First-principles data

Crystal	Functional	Remark	Result
Y0.5Bi0.5Sc0.5In0.5O3/KNbO3 on Y0.5Bi0.5Sc0.5In0.5O3(001)	a dielectric-dependent hybrid + SOC	-	hole barrier from Y0.5Bi0.5Sc0.5In0.5O3 into KNbO3 0.520 eV; calculated bandgap of Y0.5Bi0.5Sc0.5In0.5O3 4.330 eV; calculated bandgap of KNbO3 2.846 eV
interface of KTaxNb1−xO3 (x = 0.5) with KxAg1−xNbO3 (x = 0.5) grown on SrTiO3(001)	a dielectric-dependent hybrid + SOC	-	hole barrier from KTa0.5Nb0.5O3 into K0.5Ag0.5NbO3 -0.582 eV; calculated bandgap of KTa0.5Nb0.5O3 3.378 eV; calculated bandgap of K0.5Ag0.5NbO3 2.588 eV
KSbO3/NaNbO3 on NaNbO3(001)	a dielectric-dependent hybrid + SOC	-	hole barrier from KSbO3 into NaNbO3 -0.398 eV; calculated bandgap of KSbO3 1.745 eV; calculated bandgap of NaNbO3 3.531 eV
KTa0.75Nb0.25O3/K0.5Ag0.5NbO3 on LaGa0.75Lu0.25O3(001)	a dielectric-dependent hybrid + SOC	-	hole barrier from KTa0.75Nb0.25O3 into K0.5Ag0.5NbO3 -0.426 eV; calculated bandgap of KTa0.75Nb0.25O3 3.483 eV; calculated bandgap of K0.5Ag0.5NbO3 2.712 eV
interface of PbZrO3 with LaAlxY1−xO3 (x = 0.5) grown on LaAl0.5Y0.5O3(001)	a dielectric-dependent hybrid + SOC	-	hole barrier from PbZrO3 into LaAl0.5Y0.5O3 0.891 eV; calculated bandgap of PbZrO3 3.314 eV; calculated bandgap of LaAl0.5Y0.5O3 6.715 eV
interface of BaxSr1−xTiO3 (x = 0.5) with LaScO3 grown on Sr0.5Ca0.5ZrO3(001)	a dielectric-dependent hybrid + SOC	-	hole barrier from Ba0.5Sr0.5TiO3 into LaScO3 0.449 eV; calculated bandgap of Ba0.5Sr0.5TiO3 3.122 eV; calculated bandgap of LaScO3 6.162 eV
interface of InP with GaP1−xSbx (x = 0.625) grown on InP(001)	HSE06 + SOC	-	hole barrier from InP into GaP0.375Sb0.625 -0.812 eV; calculated bandgap of InP 1.384 eV
interface of KTaxNb1−xO3 (x = 0.25) with PbSnO3 grown on PbSnO3(001)	a dielectric-dependent hybrid + SOC	-	hole barrier from KTa0.25Nb0.75O3 into PbSnO3 -0.330 eV; calculated bandgap of KTa0.25Nb0.75O3 2.870 eV; calculated bandgap of PbSnO3 3.003 eV
AgTa0.75Nb0.25O3/KTa0.25Nb0.75O3 on SrTiO3(001)	a dielectric-dependent hybrid + SOC	-	hole barrier from AgTa0.75Nb0.25O3 into KTa0.25Nb0.75O3 0.689 eV; calculated bandgap of AgTa0.75Nb0.25O3 2.912 eV; calculated bandgap of KTa0.25Nb0.75O3 3.118 eV
interface of SrxPb1−xSnO3 (x = 0.5) with BaxPb1−xZrO3 (x = 0.5) grown on LaInO3(001)	a dielectric-dependent hybrid + SOC	-	hole barrier from Sr0.5Pb0.5SnO3 into Ba0.5Pb0.5ZrO3 -0.092 eV; calculated bandgap of Sr0.5Pb0.5SnO3 3.114 eV; calculated bandgap of Ba0.5Pb0.5ZrO3 4.286 eV
SrHfO3/BaHf0.5Ti0.5O3 on SrHfO3(001)	a dielectric-dependent hybrid + SOC	-	hole barrier from SrHfO3 into BaHf0.5Ti0.5O3 -0.461 eV; calculated bandgap of SrHfO3 6.437 eV; calculated bandgap of BaHf0.5Ti0.5O3 4.214 eV
interface of β-(AlxGa1−x)2O3 (x = 0.75) with β-Al0.5In0.25Ga1.25O3 grown on β-Al1.25In0.25Ga0.5O3(001)	a dielectric-dependent hybrid + SOC	this method failed a lab check: barrier for holes	hole barrier from β-Al1.5Ga0.5O3 into β-Al0.5In0.25Ga1.25O3 -0.370 eV
Ge/In0.4375Al0.5625P0.875Sb0.125 on GaAs(110)	HSE06 + SOC	-	hole barrier from Ge into In0.4375Al0.5625P0.875Sb0.125 0.908 eV; calculated bandgap of Ge 0.711 eV; calculated bandgap of In0.4375Al0.5625P0.875Sb0.125 1.613 eV
Cd0.1875Mg0.8125S0.6875Se0.3125/GaAs on GaAs(110)	HSE06 + SOC	-	hole barrier from Cd0.1875Mg0.8125S0.6875Se0.3125 into GaAs -1.941 eV; calculated bandgap of Cd0.1875Mg0.8125S0.6875Se0.3125 3.441 eV; calculated bandgap of GaAs 1.304 eV
GaAs0.9375Sb0.0625/Ge on Ge(110)	HSE06 + SOC	-	hole barrier from GaAs0.9375Sb0.0625 into Ge -0.463 eV; calculated bandgap of GaAs0.9375Sb0.0625 1.147 eV; calculated bandgap of Ge 0.716 eV
interface of BaxCa1−xTiO3 (x = 0.5) with SrSnxGe1−xO3 (x = 0.5) grown on Ba0.5Ca0.5TiO3(001)	a dielectric-dependent hybrid + SOC	-	hole barrier from Ba0.5Ca0.5TiO3 into SrSn0.5Ge0.5O3 0.609 eV; calculated bandgap of Ba0.5Ca0.5TiO3 3.390 eV; calculated bandgap of SrSn0.5Ge0.5O3 3.703 eV